ZrTiMoIr (No. 216), manganese dopant on a titanium site (Mn$_{Ti}$), 1 in 8; r²SCAN; substitution energy E$_{sub}$ 1.15 eV
YZr$_2$N$_3$(001) surface (No. 139), 13.9 Å film; LDA (remark: doubtful); work function φ 2.83 eV
Zr$_4$WZn$_3$ (No. 123); HSE06 (remark: doubtful: it includes the strain energy of another functional's geometry); E$_{form}$ -0.18 eV atom⁻¹
Nb2Rh9Zn (P4/mmm), neutral Nb-on-Zn antisite, 48-atom cell; r²SCAN; average nearest-neighbor outward relaxation at the defect site 0.007 Å; maximum host-atom displacement 0.052 Å
delafossite PdCoO$_2$ (No. 166), ruthenium dopant on a palladium site (Ru$_{Pd}$), 1 in 7; HSE06; density of states within about 0.4 eV of the Fermi energy 0.101 states/eV per atom; spin polarization near the Fermi level -12.09 %; total spin magnetic moment of the cell 1.901 μB
KNOF$_2$ (No. 62); r²SCAN; average volume per atom 15.5 Å^3/atom
GaAl2B2P3N2 (Imm2); TM (remark: doubtful: it includes the strain energy of another functional's geometry); E$_{form}$ -0.15 eV atom⁻¹
Ba$_6$IrPt(11-20) surface (No. 148), 7.6 Å film; HSE06; calculated band-gap energy 0.00 eV
Ba$_3$Sn$_2$O$_7$ (No. 10), sodium dopant on a barium site (Na$_{Ba}$) (8-fold site), 1 in 6; HSE06; calculated widest band gap in the vicinity of the Fermi level 2.561 eV; calculated E$_{LUMO}$ − E$_{HOMO}$ 0.000 eV; total spin magnetic moment of the cell 1 μB; highest spin magnetic moment among all atomic sites 0.420 μB
full-Heusler MnCo$_2$Ge, molybdenum dopant on a germanium site (Mo$_{Ge}$), 1 in 8; PBEsol+DMFT; maximum long-time d-shell magnetic moment in the paramagnetic phase 3.431 μB; largest unscreened (instantaneous) d-shell local moment 3.600 μB
α-Sr2VO4 (I4/mmm); GGA-PBEsol; density of states within about 0.4 eV of the Fermi energy 0.294 states/eV per atom; spin polarization near the Fermi level 70.37 %; highest spin magnetic moment among all atomic sites 0.644 μB
Y$_3$NiIn$_2$Ga$_3$(10-10) surface (No. 189), 6.1 Å film; GGA-PBEsol; surface energy 1.09 J/m^2
Lu$_5$Tl$_3$ (No. 193), neutral lutetium vacancy (V$_{Lu}$) (8-fold site), 32-atom cell, Tl-rich; GGA-PBEsol; formation enthalpy 1.77 eV
CaYNi$_2$As$_2$ (No. 164), antimony dopant on an arsenic site (Sb$_{As}$), 25% Sb; LDA; density of states within about 0.4 eV of the Fermi energy 0.664 states/eV per atom
SrPd3P (C2/m), Cd substituting for Pd (12-fold site), 1 in 18; MACE-MPA-0 (machine-learned potential); substitution energy E$_{sub}$ 0.91 eV
Mg$_6$MnGa$_2$(10-10) surface (No. 189), 13.9 Å film; r²SCAN (remark: not the ground state); work function φ 3.87 eV
ZrFe$_4$Al$_8$ (No. 139); GGA-PBEsol; lattice parameter a 8.510 Å; lattice parameter c 4.932 Å [expt.: a = 8.631, c = 5.015 Å]
chalcopyrite silver aluminum telluride, gallium dopant on a silver site (Ga$_{Ag}$), 1 in 8; MACE-MPA-0 (machine-learned potential); substitution energy E$_{sub}$ 0.93 eV
MgRh4Ge6 (I-42m), (001) surface, 4.5 Å film; rev-vdW-DF2 (remark: doubtful: it includes the strain energy of another functional's geometry); surface energy 1.38 J/m^2
BaAlP2O8 (P-3m1), Te substituting for P, 16.7% Te; MS-PBEl; density of states within about 0.4 eV of the Fermi energy 0.490 states/eV per atom
ordered Ga$_{0.5}$Al$_{1.5}$NP(010) surface (No. 8), 5.2 Å film; MS-PBEl; ionisation energy 5.37 eV
TiS$_2$I$_2$, freestanding sheet; TASK; ionisation energy 6.16 eV
Mo5CrC6 (Imm2), P substituting for C (next to 1 Cr and 5 Mo), 1 in 12; r2SCAN-L; density of states within about 0.4 eV of the Fermi energy 0.276 states/eV per atom
SrGa2Al (Pnma), (010) surface, 10.4 Å film; r²SCAN (remark: doubtful); density of states within about 0.2 eV of the Fermi energy 0.394 states/eV per atom